Simulation summary

crystal	space group	method	average volume per atom [Å3/atom]
MgCuO2	Cm	DFT-PBE	12.0